Relaxed structures from a DFT study of Ir(CH2CHCH2)(CO)3 adsorbed on Ir(111) precovered with 5.6 NH per nm²

They can include metastable forms and reference structures, such as a clean host or a free molecule. Learned potentials proposed many of the starting structures, and made any amorphous part.

A slab (C6H14Ir151N9O3), relaxed in rev-vdW-DF2 with the first 100 atoms held:
183
Lattice="13.643 0 0 -6.8215 11.8152 0 0 0 32.5" pbc="T T F"
Ir 1.364 0.788 6
Ir 4.093 0.788 6
Ir 6.821 0.788 6
Ir 9.55 0.788 6
Ir 12.279 0.788 6
Ir 0 3.151 6
Ir 2.729 3.151 6
Ir 5.457 3.151 6
Ir 8.186 3.151 6
Ir 10.914 3.151 6
Ir -1.364 5.514 6
Ir 1.364 5.514 6
Ir 4.093 5.514 6
Ir 6.822 5.514 6
Ir 9.55 5.514 6
Ir -2.729 7.877 6
Ir 0 7.877 6
Ir 2.729 7.877 6
Ir 5.457 7.877 6
Ir 8.186 7.877 6
Ir -4.093 10.24 6
Ir -1.364 10.24 6
Ir 1.364 10.24 6
Ir 4.093 10.24 6
Ir 6.822 10.24 6
Ir 0 0 8.228
Ir 2.729 0 8.228
Ir 5.457 0 8.228
Ir 8.186 0 8.228
Ir 10.914 0 8.228
Ir -1.364 2.363 8.228
Ir 1.364 2.363 8.228
Ir 4.093 2.363 8.228
Ir 6.822 2.363 8.228
Ir 9.55 2.363 8.228
Ir -2.729 4.726 8.228
Ir 0 4.726 8.228
Ir 2.729 4.726 8.228
Ir 5.457 4.726 8.228
Ir 8.186 4.726 8.228
Ir -4.093 7.089 8.228
Ir -1.364 7.089 8.228
Ir 1.364 7.089 8.228
Ir 4.093 7.089 8.228
Ir 6.821 7.089 8.228
Ir -5.457 9.452 8.228
Ir -2.729 9.452 8.228
Ir 0 9.452 8.228
Ir 2.729 9.452 8.228
Ir 5.457 9.452 8.228
Ir 0 1.575 10.456
Ir 2.729 1.575 10.456
Ir 5.457 1.575 10.456
Ir 8.186 1.575 10.456
Ir 10.914 1.575 10.456
Ir -1.364 3.938 10.456
Ir 1.364 3.938 10.456
Ir 4.093 3.938 10.456
Ir 6.822 3.938 10.456
Ir 9.55 3.938 10.456
Ir -2.729 6.301 10.456
Ir 0 6.301 10.456
Ir 2.729 6.301 10.456
Ir 5.457 6.301 10.456
Ir 8.186 6.301 10.456
Ir -4.093 8.665 10.456
Ir -1.364 8.665 10.456
Ir 1.364 8.665 10.456
Ir 4.093 8.665 10.456
Ir 6.821 8.665 10.456
Ir -5.457 11.027 10.456
Ir -2.729 11.027 10.456
Ir 0 11.027 10.456
Ir 2.729 11.027 10.456
Ir 5.457 11.027 10.456
Ir 1.364 0.788 12.684
Ir 4.093 0.788 12.684
Ir 6.821 0.788 12.684
Ir 9.55 0.788 12.684
Ir 12.279 0.788 12.684
Ir 0 3.151 12.684
Ir 2.729 3.151 12.684
Ir 5.457 3.151 12.684
Ir 8.186 3.151 12.684
Ir 10.914 3.151 12.684
Ir -1.364 5.514 12.684
Ir 1.364 5.514 12.684
Ir 4.093 5.514 12.684
Ir 6.822 5.514 12.684
Ir 9.55 5.514 12.684
Ir -2.729 7.877 12.684
Ir 0 7.877 12.684
Ir 2.729 7.877 12.684
Ir 5.457 7.877 12.684
Ir 8.186 7.877 12.684
Ir -4.093 10.24 12.684
Ir -1.364 10.24 12.684
Ir 1.364 10.24 12.684
Ir 4.093 10.24 12.684
Ir 6.822 10.24 12.684
Ir 0 9.446 14.843
Ir 0.005 0.004 14.884
Ir 5.456 0.004 14.904
Ir 10.909 0.016 14.905
Ir -1.349 2.373 14.885
Ir 1.361 2.391 14.938
Ir 4.091 2.365 14.892
Ir 6.815 2.367 14.893
Ir 9.55 2.353 14.91
Ir -2.719 4.731 14.883
Ir 0.01 4.732 14.948
Ir 2.711 4.735 14.899
Ir 5.459 4.723 14.889
Ir 8.179 4.721 14.937
Ir -1.358 7.09 14.929
Ir 4.073 7.087 14.944
Ir 6.826 7.1 14.889
Ir 9.534 7.086 14.868
Ir -2.755 9.441 14.95
Ir 2.723 9.445 14.872
Ir 8.186 9.444 14.855
Ir 5.45 9.461 14.918
Ir -4.097 11.809 14.873
Ir 1.369 11.809 14.921
Ir 1.37 7.088 14.972
Ir 4.071 3.938 17.045
Ir 0.064 1.533 17.148
Ir 2.713 1.541 17.085
Ir 8.173 1.541 17.115
Ir -1.37 3.934 17.119
Ir 9.601 3.917 17.091
Ir -2.769 6.313 17.053
Ir 5.495 6.312 17.08
Ir 4.156 8.646 17.121
Ir -1.341 8.699 17.066
Ir 6.787 8.698 17.149
Ir -5.449 11.003 17.097
Ir -2.726 11.036 17.14
Ir 0.015 11.01 17.112
Ir 5.458 11.045 17.096
Ir 2.728 11.054 17.14
Ir 5.45 1.584 17.233
Ir 6.809 3.913 17.24
Ir 1.389 8.64 17.245
Ir 10.872 1.548 17.32
Ir -0.089 6.299 17.306
Ir 8.194 6.27 17.26
Ir -4.029 8.703 17.302
Ir 1.38 3.839 17.362
Ir 2.824 6.275 17.371
N 12.364 0.734 18.432
N 4.022 0.771 18.427
N -0.065 9.48 18.418
N 2.852 9.482 18.394
N 8.12 9.505 18.425
N 6.89 2.302 18.468
N 10.916 3.231 18.459
N 6.739 5.534 18.458
N -3.998 7.036 18.455
C -0.575 6.507 19.169
C 1.781 3.488 19.251
C 3.313 6.11 19.254
H 3.959 0.817 19.449
H -0.102 9.471 19.444
H 2.871 9.463 19.419
H 8.096 9.531 19.449
H 12.385 0.712 19.456
H 6.886 2.303 19.494
H 10.916 3.254 19.483
Ir 1.314 5.505 19.531
H 6.65 5.566 19.48
H -3.897 7.012 19.476
O 2.098 2.651 20.037
O -1.347 6.919 19.975
O 4.177 6.264 20.061
C 0.339 4.707 21.321
C 1.487 6.81 21.276
H 0.335 3.622 21.428
H 0.547 7.348 21.42
H 2.399 7.402 21.36
H -0.621 5.21 21.456
C 1.538 5.423 21.639
H 2.451 4.933 21.983

A slab (C6H14Ir151N9O3), relaxed in rev-vdW-DF2 with the first 100 atoms held:
183
Lattice="13.643 0 0 -6.8215 11.8152 0 0 0 32.5" pbc="T T F"
Ir 1.364 0.788 6
Ir 4.093 0.788 6
Ir 6.821 0.788 6
Ir 9.55 0.788 6
Ir 12.279 0.788 6
Ir 0 3.151 6
Ir 2.729 3.151 6
Ir 5.457 3.151 6
Ir 8.186 3.151 6
Ir 10.914 3.151 6
Ir -1.364 5.514 6
Ir 1.364 5.514 6
Ir 4.093 5.514 6
Ir 6.822 5.514 6
Ir 9.55 5.514 6
Ir -2.729 7.877 6
Ir 0 7.877 6
Ir 2.729 7.877 6
Ir 5.457 7.877 6
Ir 8.186 7.877 6
Ir -4.093 10.24 6
Ir -1.364 10.24 6
Ir 1.364 10.24 6
Ir 4.093 10.24 6
Ir 6.822 10.24 6
Ir 0 0 8.228
Ir 2.729 0 8.228
Ir 5.457 0 8.228
Ir 8.186 0 8.228
Ir 10.914 0 8.228
Ir -1.364 2.363 8.228
Ir 1.364 2.363 8.228
Ir 4.093 2.363 8.228
Ir 6.822 2.363 8.228
Ir 9.55 2.363 8.228
Ir -2.729 4.726 8.228
Ir 0 4.726 8.228
Ir 2.729 4.726 8.228
Ir 5.457 4.726 8.228
Ir 8.186 4.726 8.228
Ir -4.093 7.089 8.228
Ir -1.364 7.089 8.228
Ir 1.364 7.089 8.228
Ir 4.093 7.089 8.228
Ir 6.821 7.089 8.228
Ir -5.457 9.452 8.228
Ir -2.729 9.452 8.228
Ir 0 9.452 8.228
Ir 2.729 9.452 8.228
Ir 5.457 9.452 8.228
Ir 0 1.575 10.456
Ir 2.729 1.575 10.456
Ir 5.457 1.575 10.456
Ir 8.186 1.575 10.456
Ir 10.914 1.575 10.456
Ir -1.364 3.938 10.456
Ir 1.364 3.938 10.456
Ir 4.093 3.938 10.456
Ir 6.822 3.938 10.456
Ir 9.55 3.938 10.456
Ir -2.729 6.301 10.456
Ir 0 6.301 10.456
Ir 2.729 6.301 10.456
Ir 5.457 6.301 10.456
Ir 8.186 6.301 10.456
Ir -4.093 8.665 10.456
Ir -1.364 8.665 10.456
Ir 1.364 8.665 10.456
Ir 4.093 8.665 10.456
Ir 6.821 8.665 10.456
Ir -5.457 11.027 10.456
Ir -2.729 11.027 10.456
Ir 0 11.027 10.456
Ir 2.729 11.027 10.456
Ir 5.457 11.027 10.456
Ir 1.364 0.788 12.684
Ir 4.093 0.788 12.684
Ir 6.821 0.788 12.684
Ir 9.55 0.788 12.684
Ir 12.279 0.788 12.684
Ir 0 3.151 12.684
Ir 2.729 3.151 12.684
Ir 5.457 3.151 12.684
Ir 8.186 3.151 12.684
Ir 10.914 3.151 12.684
Ir -1.364 5.514 12.684
Ir 1.364 5.514 12.684
Ir 4.093 5.514 12.684
Ir 6.822 5.514 12.684
Ir 9.55 5.514 12.684
Ir -2.729 7.877 12.684
Ir 0 7.877 12.684
Ir 2.729 7.877 12.684
Ir 5.457 7.877 12.684
Ir 8.186 7.877 12.684
Ir -4.093 10.24 12.684
Ir -1.364 10.24 12.684
Ir 1.364 10.24 12.684
Ir 4.093 10.24 12.684
Ir 6.822 10.24 12.684
Ir 2.725 0.012 14.868
Ir 10.918 0.013 14.934
Ir -1.369 2.373 14.894
Ir 1.359 2.359 14.917
Ir 4.089 2.361 14.921
Ir 6.832 2.359 14.913
Ir 9.565 2.372 14.937
Ir -2.719 4.748 14.914
Ir -0.004 4.75 14.933
Ir 2.72 4.724 14.904
Ir 5.458 4.711 14.919
Ir 8.188 4.714 14.895
Ir -1.351 7.082 14.92
Ir 1.364 7.088 14.919
Ir 4.093 7.1 14.875
Ir 6.817 7.085 14.919
Ir 9.546 7.077 14.895
Ir -0.001 9.447 14.889
Ir -2.736 9.47 14.874
Ir 2.736 9.477 14.893
Ir 5.453 9.464 14.873
Ir 8.174 9.451 14.896
Ir -6.817 11.806 14.901
Ir -1.356 11.811 14.935
Ir 1.35 11.806 14.884
Ir -4.109 8.642 17.029
Ir -1.411 8.676 17.04
Ir 5.515 1.532 17.122
Ir 8.161 1.506 17.122
Ir -0.015 1.551 17.099
Ir 1.298 3.897 17.102
Ir -1.341 3.991 17.119
Ir 5.45 6.34 17.113
Ir 8.179 6.344 17.107
Ir 2.75 6.362 17.108
Ir 1.432 8.658 17.066
Ir 4.072 8.698 17.114
Ir -5.417 10.993 17.119
Ir -2.722 11.013 17.108
Ir 2.661 10.986 17.139
Ir 2.69 1.539 17.228
Ir 6.875 3.93 17.215
Ir 9.554 4 17.218
Ir -2.691 6.402 17.228
Ir 6.862 8.631 17.152
Ir 5.502 10.983 17.209
Ir 10.91 1.582 17.41
Ir 4.084 3.936 17.385
Ir 0.04 6.294 17.402
Ir -0.064 10.979 17.355
N 5.459 9.348 18.415
N -4.065 11.718 18.435
N 9.4 0.679 18.459
N 12.422 0.737 18.475
N 5.564 3.025 18.464
N 2.562 3.126 18.468
N 10.976 3.317 18.473
N 8.193 4.847 18.452
N 4.096 5.686 18.451
C 0.346 5.947 19.179
Ir -0.017 8.787 19.255
C -2.671 6.714 19.356
H 5.438 9.322 19.44
C -0.162 10.819 19.356
H 9.3 0.644 19.48
H 12.485 0.705 19.499
H 5.614 2.983 19.489
H 2.524 3.123 19.494
H 10.96 3.384 19.497
H 8.196 4.855 19.479
H 4.076 5.745 19.475
H -4.043 11.699 19.46
H -3.738 6.623 19.625
H -2.869 8.883 19.632
H -2.111 5.891 19.826
C -2.209 8.041 19.873
O 0.58 5.529 20.249
O -0.231 11.579 20.277
C 1.472 8.69 20.382
C -1.321 8.21 20.957
O 2.421 8.59 21.046
H -0.922 7.326 21.46
H -1.406 9.104 21.58

A slab (C6H14Ir151N9O3), relaxed in rev-vdW-DF2 with the first 100 atoms held:
183
Lattice="13.643 0 0 -6.8215 11.8152 0 0 0 32.5" pbc="T T F"
Ir 1.364 0.788 6
Ir 4.093 0.788 6
Ir 6.821 0.788 6
Ir 9.55 0.788 6
Ir 12.279 0.788 6
Ir 0 3.151 6
Ir 2.729 3.151 6
Ir 5.457 3.151 6
Ir 8.186 3.151 6
Ir 10.914 3.151 6
Ir -1.364 5.514 6
Ir 1.364 5.514 6
Ir 4.093 5.514 6
Ir 6.822 5.514 6
Ir 9.55 5.514 6
Ir -2.729 7.877 6
Ir 0 7.877 6
Ir 2.729 7.877 6
Ir 5.457 7.877 6
Ir 8.186 7.877 6
Ir -4.093 10.24 6
Ir -1.364 10.24 6
Ir 1.364 10.24 6
Ir 4.093 10.24 6
Ir 6.822 10.24 6
Ir 0 0 8.228
Ir 2.729 0 8.228
Ir 5.457 0 8.228
Ir 8.186 0 8.228
Ir 10.914 0 8.228
Ir -1.364 2.363 8.228
Ir 1.364 2.363 8.228
Ir 4.093 2.363 8.228
Ir 6.822 2.363 8.228
Ir 9.55 2.363 8.228
Ir -2.729 4.726 8.228
Ir 0 4.726 8.228
Ir 2.729 4.726 8.228
Ir 5.457 4.726 8.228
Ir 8.186 4.726 8.228
Ir -4.093 7.089 8.228
Ir -1.364 7.089 8.228
Ir 1.364 7.089 8.228
Ir 4.093 7.089 8.228
Ir 6.821 7.089 8.228
Ir -5.457 9.452 8.228
Ir -2.729 9.452 8.228
Ir 0 9.452 8.228
Ir 2.729 9.452 8.228
Ir 5.457 9.452 8.228
Ir 0 1.575 10.456
Ir 2.729 1.575 10.456
Ir 5.457 1.575 10.456
Ir 8.186 1.575 10.456
Ir 10.914 1.575 10.456
Ir -1.364 3.938 10.456
Ir 1.364 3.938 10.456
Ir 4.093 3.938 10.456
Ir 6.822 3.938 10.456
Ir 9.55 3.938 10.456
Ir -2.729 6.301 10.456
Ir 0 6.301 10.456
Ir 2.729 6.301 10.456
Ir 5.457 6.301 10.456
Ir 8.186 6.301 10.456
Ir -4.093 8.665 10.456
Ir -1.364 8.665 10.456
Ir 1.364 8.665 10.456
Ir 4.093 8.665 10.456
Ir 6.821 8.665 10.456
Ir -5.457 11.027 10.456
Ir -2.729 11.027 10.456
Ir 0 11.027 10.456
Ir 2.729 11.027 10.456
Ir 5.457 11.027 10.456
Ir 1.364 0.788 12.684
Ir 4.093 0.788 12.684
Ir 6.821 0.788 12.684
Ir 9.55 0.788 12.684
Ir 12.279 0.788 12.684
Ir 0 3.151 12.684
Ir 2.729 3.151 12.684
Ir 5.457 3.151 12.684
Ir 8.186 3.151 12.684
Ir 10.914 3.151 12.684
Ir -1.364 5.514 12.684
Ir 1.364 5.514 12.684
Ir 4.093 5.514 12.684
Ir 6.822 5.514 12.684
Ir 9.55 5.514 12.684
Ir -2.729 7.877 12.684
Ir 0 7.877 12.684
Ir 2.729 7.877 12.684
Ir 5.457 7.877 12.684
Ir 8.186 7.877 12.684
Ir -4.093 10.24 12.684
Ir -1.364 10.24 12.684
Ir 1.364 10.24 12.684
Ir 4.093 10.24 12.684
Ir 6.822 10.24 12.684
Ir 6.823 7.093 14.833
Ir 2.733 0.014 14.934
Ir -1.356 2.363 14.872
Ir 1.368 2.38 14.93
Ir 4.084 2.36 14.882
Ir 6.82 2.363 14.918
Ir 9.541 2.365 14.9
Ir -2.732 4.732 14.881
Ir 0.017 4.734 14.948
Ir 5.459 4.731 14.895
Ir 8.183 4.721 14.904
Ir -1.356 7.11 14.936
Ir 1.361 7.08 14.91
Ir 4.083 7.094 14.923
Ir 9.52 7.084 14.926
Ir 2.714 9.447 14.899
Ir -5.455 9.464 14.911
Ir -2.728 9.461 14.857
Ir 0.004 9.453 14.883
Ir 5.456 9.46 14.904
Ir 1.372 11.806 14.869
Ir 4.093 11.807 14.935
Ir 6.818 11.812 14.858
Ir 2.721 4.733 14.953
Ir -1.35 11.797 14.963
Ir -2.762 6.328 17.038
Ir 8.188 1.517 17.068
Ir -0.003 1.56 17.074
Ir 5.411 1.565 17.142
Ir 10.913 1.615 17.099
Ir -1.357 3.885 17.099
Ir 4.127 3.925 17.102
Ir 5.511 6.355 17.053
Ir 1.366 8.586 17.144
Ir -4.106 8.686 17.111
Ir 4.073 8.67 17.11
Ir 6.869 8.654 17.098
Ir -5.476 11.032 17.101
Ir 2.716 1.614 17.179
Ir 6.841 3.906 17.232
Ir 9.562 3.934 17.237
Ir -0.155 6.241 17.218
Ir 2.902 6.293 17.238
Ir -1.41 8.622 17.241
Ir 2.747 11.027 17.244
Ir 5.467 11.028 17.227
Ir -2.758 11.097 17.167
Ir 1.37 3.93 17.285
Ir 8.233 6.327 17.31
Ir -0.037 11.056 17.281
N 0.063 0.047 18.419
N 5.41 3.123 18.439
N 10.985 3.126 18.445
N 6.753 7.162 18.427
N 0.041 9.376 18.413
N -2.834 9.513 18.414
N 8.202 0.082 18.467
N 8.206 4.691 18.489
N 4.109 10.162 18.463
C -0.658 5.937 19.212
C 3.404 6.095 19.21
C 2.435 2.026 19.252
H 0.089 0.058 19.445
H 0.4 2.744 19.435
C 1.425 3.136 19.374
Ir 1.369 6.03 19.358
H 6.659 7.129 19.448
H 0.038 9.356 19.439
H -2.852 9.495 19.439
H 8.205 0.099 19.493
H 5.386 3.167 19.464
H 11.012 3.169 19.469
H 8.221 4.685 19.515
H 4.118 10.149 19.489
H 2.093 1.081 19.707
H 3.403 2.299 19.694
O -1.642 5.867 19.878
O 4.349 6.054 19.933
C 1.627 4.195 20.41
H 2.635 4.195 20.847
C 1.337 7.105 20.869
H 0.871 4.155 21.206
O 1.305 7.878 21.738

A slab (C6H14Ir151N9O3), relaxed in rev-vdW-DF2 with the first 100 atoms held:
183
Lattice="13.643 0 0 -6.8215 11.8152 0 0 0 32.5" pbc="T T F"
Ir 1.364 0.788 6
Ir 4.093 0.788 6
Ir 6.821 0.788 6
Ir 9.55 0.788 6
Ir 12.279 0.788 6
Ir 0 3.151 6
Ir 2.729 3.151 6
Ir 5.457 3.151 6
Ir 8.186 3.151 6
Ir 10.914 3.151 6
Ir -1.364 5.514 6
Ir 1.364 5.514 6
Ir 4.093 5.514 6
Ir 6.822 5.514 6
Ir 9.55 5.514 6
Ir -2.729 7.877 6
Ir 0 7.877 6
Ir 2.729 7.877 6
Ir 5.457 7.877 6
Ir 8.186 7.877 6
Ir -4.093 10.24 6
Ir -1.364 10.24 6
Ir 1.364 10.24 6
Ir 4.093 10.24 6
Ir 6.822 10.24 6
Ir 0 0 8.228
Ir 2.729 0 8.228
Ir 5.457 0 8.228
Ir 8.186 0 8.228
Ir 10.914 0 8.228
Ir -1.364 2.363 8.228
Ir 1.364 2.363 8.228
Ir 4.093 2.363 8.228
Ir 6.822 2.363 8.228
Ir 9.55 2.363 8.228
Ir -2.729 4.726 8.228
Ir 0 4.726 8.228
Ir 2.729 4.726 8.228
Ir 5.457 4.726 8.228
Ir 8.186 4.726 8.228
Ir -4.093 7.089 8.228
Ir -1.364 7.089 8.228
Ir 1.364 7.089 8.228
Ir 4.093 7.089 8.228
Ir 6.821 7.089 8.228
Ir -5.457 9.452 8.228
Ir -2.729 9.452 8.228
Ir 0 9.452 8.228
Ir 2.729 9.452 8.228
Ir 5.457 9.452 8.228
Ir 0 1.575 10.456
Ir 2.729 1.575 10.456
Ir 5.457 1.575 10.456
Ir 8.186 1.575 10.456
Ir 10.914 1.575 10.456
Ir -1.364 3.938 10.456
Ir 1.364 3.938 10.456
Ir 4.093 3.938 10.456
Ir 6.822 3.938 10.456
Ir 9.55 3.938 10.456
Ir -2.729 6.301 10.456
Ir 0 6.301 10.456
Ir 2.729 6.301 10.456
Ir 5.457 6.301 10.456
Ir 8.186 6.301 10.456
Ir -4.093 8.665 10.456
Ir -1.364 8.665 10.456
Ir 1.364 8.665 10.456
Ir 4.093 8.665 10.456
Ir 6.821 8.665 10.456
Ir -5.457 11.027 10.456
Ir -2.729 11.027 10.456
Ir 0 11.027 10.456
Ir 2.729 11.027 10.456
Ir 5.457 11.027 10.456
Ir 1.364 0.788 12.684
Ir 4.093 0.788 12.684
Ir 6.821 0.788 12.684
Ir 9.55 0.788 12.684
Ir 12.279 0.788 12.684
Ir 0 3.151 12.684
Ir 2.729 3.151 12.684
Ir 5.457 3.151 12.684
Ir 8.186 3.151 12.684
Ir 10.914 3.151 12.684
Ir -1.364 5.514 12.684
Ir 1.364 5.514 12.684
Ir 4.093 5.514 12.684
Ir 6.822 5.514 12.684
Ir 9.55 5.514 12.684
Ir -2.729 7.877 12.684
Ir 0 7.877 12.684
Ir 2.729 7.877 12.684
Ir 5.457 7.877 12.684
Ir 8.186 7.877 12.684
Ir -4.093 10.24 12.684
Ir -1.364 10.24 12.684
Ir 1.364 10.24 12.684
Ir 4.093 10.24 12.684
Ir 6.822 10.24 12.684
Ir -1.358 2.369 14.846
Ir 4.09 2.365 14.839
Ir 5.456 9.453 14.835
Ir 2.736 0.005 14.901
Ir 1.362 2.383 14.938
Ir 9.554 2.357 14.904
Ir -2.726 4.723 14.917
Ir 0.008 4.733 14.939
Ir 2.724 4.733 14.939
Ir 5.453 4.714 14.895
Ir 8.19 4.727 14.881
Ir -1.363 7.079 14.939
Ir 1.367 7.071 14.909
Ir 6.828 7.089 14.902
Ir 9.54 7.093 14.889
Ir -5.452 9.446 14.916
Ir -2.733 9.449 14.875
Ir 0.008 9.445 14.882
Ir 2.735 9.445 14.906
Ir -1.365 11.808 14.948
Ir 1.358 11.813 14.884
Ir 4.104 11.812 14.921
Ir 6.821 11.813 14.924
Ir 6.824 2.366 14.951
Ir 4.079 7.089 14.952
Ir 0.045 1.54 17.141
Ir 2.723 1.586 17.113
Ir 5.423 1.589 17.116
Ir 10.976 1.556 17.116
Ir -1.391 3.945 17.134
Ir 4.102 3.912 17.108
Ir 9.58 3.918 17.13
Ir -2.757 6.285 17.071
Ir 5.482 6.281 17.053
Ir 1.422 8.627 17.063
Ir -1.331 8.697 17.072
Ir 6.771 8.688 17.092
Ir 2.736 11.028 17.094
Ir 5.462 11.016 17.139
Ir -5.463 11.062 17.115
Ir 8.199 1.548 17.208
Ir -4.129 8.651 17.238
Ir 4.063 8.678 17.151
Ir 0.029 11.032 17.236
Ir 6.814 3.937 17.28
Ir 2.825 6.31 17.343
Ir 8.183 6.345 17.255
Ir -0.101 6.368 17.302
Ir -2.733 11.04 17.279
Ir 1.355 3.925 17.376
N -1.315 2.358 18.387
N 4.08 2.354 18.401
N 8.268 3.141 18.437
N 5.447 9.439 18.416
N -1.322 10.173 18.444
N 6.738 5.585 18.456
N -3.989 7.042 18.464
N -4.197 10.276 18.454
N 1.463 11.768 18.46
C 3.327 6.133 19.241
C -0.544 6.702 19.162
C 1.577 3.599 19.285
H -1.278 2.346 19.411
H 4.008 2.356 19.424
H 5.438 9.426 19.44
H 8.272 3.132 19.462
H 6.638 5.631 19.476
Ir 1.318 5.67 19.526
H -3.913 7.032 19.488
H -1.326 10.114 19.469
H -4.217 10.284 19.479
H 1.475 11.77 19.486
O -1.293 7.187 19.949
O 4.221 6.263 20.019
O 1.766 2.755 20.107
C 1.568 7.021 21.219
H 0.657 7.612 21.34
H 2.505 7.576 21.257
C 0.317 4.987 21.368
H 0.257 3.91 21.522
H -0.615 5.545 21.482
C 1.553 5.65 21.642
H 2.443 5.128 21.996

A slab (C6H14Ir151N9O3), relaxed in rev-vdW-DF2 with the first 100 atoms held:
183
Lattice="13.643 0 0 -6.8215 11.8152 0 0 0 32.5" pbc="T T F"
Ir 1.364 0.788 6
Ir 4.093 0.788 6
Ir 6.821 0.788 6
Ir 9.55 0.788 6
Ir 12.279 0.788 6
Ir 0 3.151 6
Ir 2.729 3.151 6
Ir 5.457 3.151 6
Ir 8.186 3.151 6
Ir 10.914 3.151 6
Ir -1.364 5.514 6
Ir 1.364 5.514 6
Ir 4.093 5.514 6
Ir 6.822 5.514 6
Ir 9.55 5.514 6
Ir -2.729 7.877 6
Ir 0 7.877 6
Ir 2.729 7.877 6
Ir 5.457 7.877 6
Ir 8.186 7.877 6
Ir -4.093 10.24 6
Ir -1.364 10.24 6
Ir 1.364 10.24 6
Ir 4.093 10.24 6
Ir 6.822 10.24 6
Ir 0 0 8.228
Ir 2.729 0 8.228
Ir 5.457 0 8.228
Ir 8.186 0 8.228
Ir 10.914 0 8.228
Ir -1.364 2.363 8.228
Ir 1.364 2.363 8.228
Ir 4.093 2.363 8.228
Ir 6.822 2.363 8.228
Ir 9.55 2.363 8.228
Ir -2.729 4.726 8.228
Ir 0 4.726 8.228
Ir 2.729 4.726 8.228
Ir 5.457 4.726 8.228
Ir 8.186 4.726 8.228
Ir -4.093 7.089 8.228
Ir -1.364 7.089 8.228
Ir 1.364 7.089 8.228
Ir 4.093 7.089 8.228
Ir 6.821 7.089 8.228
Ir -5.457 9.452 8.228
Ir -2.729 9.452 8.228
Ir 0 9.452 8.228
Ir 2.729 9.452 8.228
Ir 5.457 9.452 8.228
Ir 0 1.575 10.456
Ir 2.729 1.575 10.456
Ir 5.457 1.575 10.456
Ir 8.186 1.575 10.456
Ir 10.914 1.575 10.456
Ir -1.364 3.938 10.456
Ir 1.364 3.938 10.456
Ir 4.093 3.938 10.456
Ir 6.822 3.938 10.456
Ir 9.55 3.938 10.456
Ir -2.729 6.301 10.456
Ir 0 6.301 10.456
Ir 2.729 6.301 10.456
Ir 5.457 6.301 10.456
Ir 8.186 6.301 10.456
Ir -4.093 8.665 10.456
Ir -1.364 8.665 10.456
Ir 1.364 8.665 10.456
Ir 4.093 8.665 10.456
Ir 6.821 8.665 10.456
Ir -5.457 11.027 10.456
Ir -2.729 11.027 10.456
Ir 0 11.027 10.456
Ir 2.729 11.027 10.456
Ir 5.457 11.027 10.456
Ir 1.364 0.788 12.684
Ir 4.093 0.788 12.684
Ir 6.821 0.788 12.684
Ir 9.55 0.788 12.684
Ir 12.279 0.788 12.684
Ir 0 3.151 12.684
Ir 2.729 3.151 12.684
Ir 5.457 3.151 12.684
Ir 8.186 3.151 12.684
Ir 10.914 3.151 12.684
Ir -1.364 5.514 12.684
Ir 1.364 5.514 12.684
Ir 4.093 5.514 12.684
Ir 6.822 5.514 12.684
Ir 9.55 5.514 12.684
Ir -2.729 7.877 12.684
Ir 0 7.877 12.684
Ir 2.729 7.877 12.684
Ir 5.457 7.877 12.684
Ir 8.186 7.877 12.684
Ir -4.093 10.24 12.684
Ir -1.364 10.24 12.684
Ir 1.364 10.24 12.684
Ir 4.093 10.24 12.684
Ir 6.822 10.24 12.684
Ir 13.639 0 14.848
Ir 2.733 -0.001 14.922
Ir 8.187 0.008 14.895
Ir -1.361 2.355 14.933
Ir 1.364 2.36 14.928
Ir 4.09 2.372 14.888
Ir 6.816 2.364 14.92
Ir 9.55 2.368 14.87
Ir -0.002 4.727 14.857
Ir 2.724 4.735 14.924
Ir 5.454 4.725 14.852
Ir 8.183 4.717 14.926
Ir 10.915 4.717 14.914
Ir -4.092 7.096 14.889
Ir -1.369 7.084 14.926
Ir 1.354 7.095 14.918
Ir 4.102 7.088 14.895
Ir 6.829 7.075 14.9
Ir -0.002 9.437 14.925
Ir -5.455 9.455 14.91
Ir -2.725 9.457 14.878
Ir 2.733 9.455 14.883
Ir 5.458 9.454 14.918
Ir -1.358 11.806 14.917
Ir 4.092 11.813 14.929
Ir 5.495 1.54 17.148
Ir 0 1.559 17.132
Ir 8.153 1.604 17.123
Ir 10.895 1.575 17.119
Ir -1.317 3.912 17.13
Ir 6.768 3.91 17.135
Ir -2.733 6.292 17.14
Ir -0.036 6.311 17.148
Ir 2.73 6.311 17.116
Ir 5.498 6.31 17.142
Ir -1.379 8.625 17.142
Ir 6.824 8.614 17.064
Ir -4.133 8.698 17.143
Ir -5.503 11.002 17.131
Ir 0.043 11.034 17.122
Ir 2.738 1.609 17.155
Ir 1.418 3.91 17.156
Ir 9.55 3.938 17.238
Ir 4.059 3.976 17.155
Ir 8.189 6.338 17.157
Ir 4.16 8.655 17.169
Ir -2.738 11.018 17.221
Ir 2.757 11.027 17.157
Ir 5.402 10.999 17.16
Ir 1.319 8.633 17.306
N 4.097 0.844 18.423
N 9.536 2.283 18.431
N 0.041 4.722 18.39
N 5.441 4.743 18.409
N 9.542 5.579 18.438
N 2.813 7.826 18.429
N -2.735 9.375 18.43
N 1.376 10.317 18.444
N 6.791 11.796 18.394
H 4.15 0.861 19.45
H 0.062 4.705 19.414
H 5.409 4.778 19.432
H 6.793 11.794 19.418
H 9.533 2.248 19.456
H 9.541 5.597 19.462
H 2.838 7.801 19.453
H -2.769 9.367 19.454
H 1.386 10.336 19.469
H 6.772 0.624 19.701
H 7.017 3.027 20.285
C 7.026 0.913 20.727
C 7.159 2.284 21.076
O 3.424 3.597 21.117
C 4.109 2.724 21.437
H 0.017 10.741 21.601
O -3.467 10.819 21.621
C -2.757 11.725 21.758
C 0.23 11.791 21.813
H 7.804 2.577 21.907
Ir 5.299 1.337 21.991
H 7.736 0.143 22.646
C 5.66 1.775 23.847
O 5.785 1.986 24.973
